First-principles data

| formula | space group | theory | bulk modulus [GPa] |
|---|---|---|---|
| CaScZn2 | P4/mmm, #123 | r2SCAN meta-GGA | 55 |